First-principles data

r²SCAN+U predicts that CaMnO<sub>8</sub>P<sub>2</sub> (P-3) has a stiffness matrix element C<sub>15</sub> of 4.9 GPa.

DFT-r2SCAN gives B<sub>2</sub>MoO<sub>9</sub>Pr<sub>2</sub> (P-1) a stiffness matrix element C<sub>44</sub> of 35.2 GPa, a stiffness matrix element C<sub>55</sub> of 52.4 GPa, a stiffness matrix element C<sub>66</sub> of 37.4 GPa, a stiffness matrix element C<sub>14</sub> of 5.4 GPa, a stiffness matrix element C<sub>15</sub> of -9.7 GPa and a stiffness matrix element C<sub>16</sub> of -7.5 GPa.

DFT-r2SCAN gives CuHfInSe<sub>3</sub> (P2<sub>1</sub>/m) a stiffness matrix element C<sub>46</sub> of 2.9 GPa.

DFT-r2SCAN gives Sc<sub>5</sub>Sn<sub>6</sub>Y<sub>5</sub> (Amm2) a stiffness matrix element C<sub>11</sub> of 135 GPa, a stiffness matrix element C<sub>12</sub> of 24.1 GPa, a stiffness matrix element C<sub>13</sub> of 26.0 GPa, a stiffness matrix element C<sub>22</sub> of 156 GPa, a stiffness matrix element C<sub>23</sub> of 50.2 GPa and a stiffness matrix element C<sub>33</sub> of 158 GPa.

DFT-r2SCAN gives Pt<sub>12</sub>Sn<sub>3</sub>Zr (P4/mmm) a stiffness matrix element C<sub>11</sub> of 298 GPa, a stiffness matrix element C<sub>12</sub> of 189 GPa, a stiffness matrix element C<sub>13</sub> of 188 GPa, a stiffness matrix element C<sub>33</sub> of 292 GPa, a stiffness matrix element C<sub>44</sub> of 82.8 GPa and a stiffness matrix element C<sub>66</sub> of 92.4 GPa.

DFT-r2SCAN gives Mg<sub>4</sub>Pd<sub>15</sub>V (P4/mmm) a stiffness matrix element C<sub>11</sub> of 184 GPa, a stiffness matrix element C<sub>12</sub> of 137 GPa, a stiffness matrix element C<sub>13</sub> of 132 GPa, a stiffness matrix element C<sub>33</sub> of 185 GPa, a stiffness matrix element C<sub>44</sub> of 73.0 GPa and a stiffness matrix element C<sub>66</sub> of 78.0 GPa.

DFT-r2SCAN predicts that CuO<sub>11</sub>P<sub>4</sub> (P-1) has a stiffness matrix element C<sub>24</sub> of -3.7 GPa, a stiffness matrix element C<sub>25</sub> of -2.0 GPa, a stiffness matrix element C<sub>26</sub> of -0.3 GPa, a stiffness matrix element C<sub>34</sub> of -15.2 GPa, a stiffness matrix element C<sub>35</sub> of -5.4 GPa and a stiffness matrix element C<sub>36</sub> of 6.5 GPa.

r²SCAN+rVV10 gives Br<sub>6</sub>Li<sub>2</sub>RbSc (R-3) a stiffness matrix element C<sub>15</sub> of 2.5 GPa.

DFT-r2SCAN predicts that LaIrC2 (Cc) has a stiffness matrix element C<sub>44</sub> of 48.0 GPa, a stiffness matrix element C<sub>55</sub> of 44.9 GPa, a stiffness matrix element C<sub>66</sub> of 81.6 GPa, a stiffness matrix element C<sub>15</sub> of 11.0 GPa, a stiffness matrix element C<sub>25</sub> of -4.9 GPa and a stiffness matrix element C<sub>35</sub> of 9.7 GPa.

DFT-r2SCAN gives GePdSc (P-62m) a stiffness matrix element C<sub>11</sub> of 207 GPa, a stiffness matrix element C<sub>12</sub> of 81.4 GPa, a stiffness matrix element C<sub>13</sub> of 106 GPa, a stiffness matrix element C<sub>33</sub> of 188 GPa and a stiffness matrix element C<sub>44</sub> of 70.0 GPa.

DFT-r2SCAN predicts that Au<sub>2</sub>Zn<sub>3</sub> (Cmcm) has a stiffness matrix element C<sub>44</sub> of 19.8 GPa, a stiffness matrix element C<sub>55</sub> of 43.3 GPa and a stiffness matrix element C<sub>66</sub> of 33.9 GPa.

DFT-r2SCAN predicts that Na3WN3 (Cc) has a stiffness matrix element C<sub>11</sub> of 89.8 GPa, a stiffness matrix element C<sub>12</sub> of 48.7 GPa, a stiffness matrix element C<sub>13</sub> of 32.8 GPa, a stiffness matrix element C<sub>22</sub> of 86.9 GPa, a stiffness matrix element C<sub>23</sub> of 29.9 GPa and a stiffness matrix element C<sub>33</sub> of 122 GPa.

DFT-r2SCAN predicts that RhSrZn<sub>3</sub> (P4/nmm) has a stiffness matrix element C<sub>11</sub> of 68.5 GPa, a stiffness matrix element C<sub>12</sub> of 51.0 GPa, a stiffness matrix element C<sub>13</sub> of 53.3 GPa, a stiffness matrix element C<sub>33</sub> of 138 GPa, a stiffness matrix element C<sub>44</sub> of 20.4 GPa and a stiffness matrix element C<sub>66</sub> of 53.0 GPa.

DFT-r2SCAN predicts that Ag<sub>3</sub>Zn<sub>4</sub> (Immm) has a stiffness matrix element C<sub>44</sub> of 64.4 GPa, a stiffness matrix element C<sub>55</sub> of 45.0 GPa and a stiffness matrix element C<sub>66</sub> of 62.1 GPa.

DFT-r2SCAN predicts that LaRuSi<sub>2</sub> (P2<sub>1</sub>/m) has a stiffness matrix element C<sub>44</sub> of 65.4 GPa, a stiffness matrix element C<sub>55</sub> of 64.5 GPa, a stiffness matrix element C<sub>66</sub> of 77.4 GPa, a stiffness matrix element C<sub>15</sub> of -14.2 GPa, a stiffness matrix element C<sub>25</sub> of 22.0 GPa and a stiffness matrix element C<sub>35</sub> of -18.5 GPa.

DFT-r2SCAN predicts that AlTi<sub>9</sub>Zn<sub>2</sub> (P4/mmm) has a stiffness matrix element C<sub>11</sub> of 166 GPa, a stiffness matrix element C<sub>12</sub> of 73.7 GPa, a stiffness matrix element C<sub>13</sub> of 81.8 GPa, a stiffness matrix element C<sub>33</sub> of 172 GPa, a stiffness matrix element C<sub>44</sub> of 80.2 GPa and a stiffness matrix element C<sub>66</sub> of 72.0 GPa.